{"compound": "rhodium gallium germanide (Rh₂Ga₂Ge)", "space_group": "P3̄m1, No. 164", "method": "SevenNet-0 (machine-learned potential)", "formation energy per atom [eV atom⁻¹]": -0.56}
{"compound": "magnesium lanthanum sulfide (Mg₂LaS₃)", "space_group": "P3̄m1, No. 164", "method": "PET-OMat-S (machine-learned potential)", "formation energy per atom [eV atom⁻¹]": -1.58}